Computed values

Mg3HfZr5N3 in Cm; HSE06; ΔH_f: -0.94 eV/atom
Pd3Sn in Pmmn, on the lattice of Cu3Sn; LDA; D(E) averaged from about 0.2 eV below to about 0.2 eV above E_F: 0.333 states/eV per atom
Hg5Se2Te3 in R3m, +1.5% uniaxial strain along [1-100], other dimensions held; Stillinger-Weber (force field); ΔE vs. the undeformed cell: 1.499 meV/atom; σ_uniaxial (tensile > 0): 1.012 GPa
ZrSnS2Se2 in Cm; rVV10; volume: 25.4 Å^3/atom